{"compound": "tetragonal MoTa", "space_group": "P4mm", "system": "(110)-oriented surface, 9.0 Å film", "method": "SG4", "workfunction [eV]": 4.54}